derived from the filling of voids (a learned potential's choice of filling) run on 1T-titanium diselenide finished: theoretical specific capacity for magnesium insertion = 233 mAh/g